Computed values

- CrSi2-type tantalum digermanide: r2SCAN λ 0.61, relative contribution of the three lowest phonon branches to λ 28 %, superconducting critical temperature Tc 3.0 K, superconducting critical temperature Tc (anisotropic calculation) 3.0 K, critical temperature Tc estimated with McMillan's equation 3.2 K, Tc^AD 3.3 K; vs experiment: superconducting temperature 1.93 K (C40, bulk specimen)
- Ir₃Si in I4/mcm, No. 140: r2SCAN λ 0.51, relative contribution of the three lowest phonon branches to λ 16 %, superconducting critical temperature Tc 1.3 K, superconducting critical temperature Tc (anisotropic calculation) 1.4 K, critical temperature Tc estimated with McMillan's equation 1.5 K, Tc^AD 1.5 K
- ZrTi3Sb2P2 in P3m1: PBEsol + SOC λ 0.13, relative contribution of the three lowest phonon branches to λ 14 %, superconducting critical temperature Tc 0.00 K, superconducting critical temperature Tc (anisotropic calculation) 0.00 K, electronic specific heat coefficient γ including electron-phonon enhancement 6.5 mJ/(K² mol of formula units), D(EF) including both spins 0.30 per eV per atom
- LaPd₄In₂ in I4/mmm, No. 139: r2SCAN λ 0.38, relative contribution of the three lowest phonon branches to λ 25 %, superconducting critical temperature Tc 0.13 K, superconducting critical temperature Tc (anisotropic calculation) 0.17 K, critical temperature Tc estimated with McMillan's equation 0.15 K, Tc^AD 0.15 K